Q: What does r2SCAN+D3(BJ)-ATM give for Li2LaGaO4 in I-42m?
A: The total (electronic + ionic) dielectric constant is 13.8.

Q: What does PET-OMat-S (machine-learned potential) give for K2SnCd2Te4 in C2/m?
A: The bulk modulus B0 is 18 GPa.

Task: estimate the r2SCAN result for ordered Sc0.75Ga0.25N in Pmmm.
Answer: density 4.912 g/cm³, average nearest-neighbor distance 2.201 Å, unit-cell parameter a 3.146 Å, cell length b 4.485 Å, c lattice constant 6.245 Å and mean distance d_avg of the 6 nearest atoms from the Ga site 2.202 Å

Q: What does PET-OMat-S (machine-learned potential) give for ordered Ba0.25Ca0.75ZnGe in C2/m?
A: The speed of sound (shear waves, polycrystal) is 2.440 km s⁻¹ and the ΘD (elastic) is 279.8 K.

Task: estimate the r2SCAN result for HfTaGaC in P-3m1 (-1% equibiaxial strain in (11-20)) (remark: without LO-TO splitting).
Answer: maximum zone-center phonon frequency (no LO-TO splitting) 659 cm⁻¹

Q: What does HISS give for Rb3Cr3Se2S4 in P1?
A: The V/N is 22.5 Å³/atom.

Task: estimate the optPBE-vdW result for NaN3 in C2/m.
Answer: total energy with respect to the R-3m structure -1.04 meV per atom

Task: estimate the HSE06 result for ZrTiZnN in P2/m.
Answer: E_f -1.02 eV atom⁻¹